Formula; Space group; Case; Method; net magnetization [μ_B/atom]
EuIn4; C2/m; (100) surface, 11.1 Å film; DFT-PBEsol; 1.4
MnFe4PtNi4; P4mm, No. 99; (110) surface plane, 7.2 Å film; DFT-HSE06; 2.0